Calculated properties

When a surface Co atom (bonded to 9 Co, and to S of the adsorbate; 0.1 Å above the adsorbate-free surface's top heavy atom; one of 3 alike) beside reacted SF4 (split into F2S (on Co) and 2 × F (on Co)) on bare Co(0001) (coverage 1.19 per nm²) is calculated with r2SCAN ΔSCF on r2SCAN+rVV10 geometries (remark: its lab check passed, but had no case like this; its calibration, in a metal, may not carry over; other products may be lower; about the mean of a spin-split line), the Co 2p3/2 core-level binding energy relative to E_F (calibrated against one experimental peak) is 778.47 eV.